r²SCAN+rVV10 run on α-cristobalite SiO2(101) with 4.9 NH2 per nm², band of the C-C stretch of CH3 bonded to C (mixed with the N-C stretch of CH2 bonded to C and N; the lower in wavenumber of 2 such; 2 modes per cell) at the reacting site after the step N-H* + Hf(NEtMe)4 → N-Hf(NEtMe)3* + HNEtMe, 1.6 nm² cell (remark: one of several forms of this termination; the product may have lower forms) finished: mean length of the bonds involved in the stretch = 1.530 Å, Cartesian force constant of the bonded pair projected onto the bond axis = 16.7 eV/Å², relative weight of the specified vibration in the band = 32 %